First-principles data

Within r2SCAN+U+rVV10, Cs2MnSnCl6 in No. 225 is found to have an energy offset ΔE to the next same-spin valence band of 0.38 eV.